First-principles data

An O atom (bonded to 4 In; 3.00 Å from the defect) at an O vacancy holding one H (charge +1; as H on metal; the missing O was bonded to 3 In and 1 Ga; nearest metals In at 2.1 Å, In at 2.3 Å, In at 2.3 Å, Ga at 2.4 Å and Ga at 3.7 Å) in amorphous oxide with a metal composition of In:Ga:Zn = 3:2:1 was studied in HSE06 on r2SCAN geometries (remark: such values missed their lab check; a learned potential made the glass), where its electric quadrupole coupling constant C_Q of the O-17 nucleus equals -1.76 MHz.

An O atom (bonded to 2 In and 2 Zn; 2.61 Å from the defect) at an O vacancy (charge +2; the missing O was bonded to 4 In; nearest metals In at 2.1 Å, In at 2.3 Å, In at 2.5 Å, In at 2.6 Å and In at 3.3 Å) in non-crystalline In-Zn oxide of metal composition In:Zn = 2:1 was studied in r2SCAN (remark: such values missed their lab check; a learned potential made the glass), where its electric quadrupole coupling constant C_Q of the O-17 nucleus equals 3.78 MHz and its electric field gradient asymmetry parameter equals 0.48.

Within LAK on r2SCAN geometries, an O atom (bonded to 1 In and 2 Ga; 2.91 Å from the defect) (the higher in coupling of 2 such) at an O vacancy (charge 0; the missing O was bonded to 1 In and 2 Ga; nearest metals Ga at 1.5 Å, In at 1.5 Å, Ga at 2.5 Å, Ga at 3.3 Å and In at 3.4 Å) in non-crystalline In-Ga oxide of metal composition In:Ga = 1:2 (remark: such values missed their lab check; a learned potential made the glass) is found to have an electric quadrupole coupling constant C_Q of the O-17 nucleus of 5.12 MHz.

Within HSE06 on r2SCAN geometries, an O atom (bonded to 1 In and 3 Zn at 1.96 to 2.13 Å) in non-crystalline In-Zn oxide of metal composition In:Zn = 1:2 (defect-free, quenched sample 7) (remark: such values missed their lab check; a learned potential made the glass) is found to have an electric quadrupole coupling constant C_Q of the O-17 nucleus of 4.84 MHz.

An O atom (bonded to 3 Ga; 3.11 Å from the defect) at interstitial H (charge +1; as a hydroxyl; nearest metals Ga at 2.3 Å, Ga at 2.3 Å, Ga at 2.5 Å, Ga at 2.5 Å and Ga at 3.1 Å) in amorphous-phase Ga₂O₃ was studied in LAK on r2SCAN geometries (remark: such values missed their lab check; a learned potential made the glass), where its electric quadrupole coupling constant C_Q of the O-17 nucleus equals 6.05 MHz.

An O atom (bonded to 1 In and 2 Ga at 1.82 to 2.14 Å) (the higher in coupling of 2 such) in non-crystalline In-Ga oxide of metal composition In:Ga = 1:5 (defect-free, quenched sample 6) was studied in HSE06 on r2SCAN geometries (remark: such values missed their lab check; a learned potential made the glass), where its electric quadrupole coupling constant C_Q of the O-17 nucleus equals 6.48 MHz.

Within r2SCAN, an O atom (bonded to 2 Ga and 1 Zn; 2.86 Å from the defect) at an O vacancy holding one H (charge -1; as H on metal; the missing O was bonded to 1 Ga and 2 Zn; nearest metals Zn at 1.3 Å, Zn at 2.0 Å, Ga at 2.7 Å, Ga at 3.2 Å and Ga at 3.4 Å) in non-crystalline Ga-Zn oxide of metal composition Ga:Zn = 1:2 (remark: such values missed their lab check; a learned potential made the glass; metals trap two of the electrons, and in HSE06 such forms are almost never as stable as charge +1) is found to have an electric quadrupole coupling constant C_Q of the O-17 nucleus of 5.80 MHz and an electric field gradient asymmetry parameter of 0.53.

An O atom (bonded to 2 In and 1 Ga; to 3 In and 1 Ga without the defect; 4.00 Å from the defect) at interstitial H (charge -1; as a hydroxyl; nearest metals In at 2.6 Å, In at 2.6 Å, Ga at 2.8 Å, Ga at 2.9 Å and In at 2.9 Å) in non-crystalline In-Ga oxide of metal composition In:Ga = 2:1 was studied in r2SCAN (remark: such values missed their lab check; a learned potential made the glass; it may ionize in a larger cell; metals trap two of the electrons, and in HSE06 such forms are almost never as stable as charge +1; includes a lasting rearrangement of the glass), where its electric quadrupole coupling constant C_Q of the O-17 nucleus equals 4.96 MHz and its electric field gradient asymmetry parameter equals 0.14.

An O atom (bonded to 1 In and 3 Zn; 3.27 Å from the defect) at an O vacancy holding one H (charge -1; as H on metal; the missing O was bonded to 2 In and 1 Zn; nearest metals In at 1.7 Å, Zn at 1.8 Å, In at 2.6 Å, Zn at 2.8 Å and In at 3.0 Å) in non-crystalline In-Zn oxide of metal composition In:Zn = 1:5 was studied in r2SCAN (remark: such values missed their lab check; a learned potential made the glass; it may ionize in a larger cell; metals trap two of the electrons, and in HSE06 such forms are almost never as stable as charge +1), where its electric quadrupole coupling constant C_Q of the O-17 nucleus equals 1.54 MHz and its electric field gradient asymmetry parameter equals 0.42.

An O atom (bonded to 4 In; 2.44 Å from the defect) at an O vacancy holding two H (charge 0; as two H on metals; the missing O was bonded to 3 In; nearest metals In at 2.0 Å, In at 2.3 Å, In at 2.5 Å, Zn at 2.9 Å and In at 3.4 Å) in non-crystalline In-Zn oxide of metal composition In:Zn = 5:1 was studied in r2SCAN (remark: such values missed their lab check; a learned potential made the glass), where its electric quadrupole coupling constant C_Q of the O-17 nucleus equals -1.88 MHz and its electric field gradient asymmetry parameter equals 0.64.

An O atom (bonded to 2 Ga and 1 Zn; 2.06 Å from the defect) at interstitial H (charge +1; as a hydroxyl; nearest metals Ga at 2.4 Å, Zn at 2.5 Å, Ga at 3.0 Å, Ga at 3.1 Å and Ga at 3.2 Å) in non-crystalline Ga-Zn oxide of metal composition Ga:Zn = 5:1 was studied in HSE06 on r2SCAN geometries (remark: such values missed their lab check; a learned potential made the glass), where its electric quadrupole coupling constant C_Q of the O-17 nucleus equals 3.69 MHz.

An O atom (bonded to 2 Ga and 1 Zn; to 3 Ga and 1 Zn without the defect; 2.59 Å from the defect) at an O vacancy (charge +2; the missing O was bonded to 2 Ga and 1 Zn; nearest metals Ga at 2.1 Å, Zn at 2.1 Å, Ga at 2.5 Å, Zn at 2.8 Å and Ga at 3.1 Å) in non-crystalline Ga-Zn oxide of metal composition Ga:Zn = 2:1 was studied in r2SCAN (remark: such values missed their lab check; a learned potential made the glass; includes a lasting rearrangement of the glass), where its electric quadrupole coupling constant C_Q of the O-17 nucleus equals 5.65 MHz and its electric field gradient asymmetry parameter equals 0.18.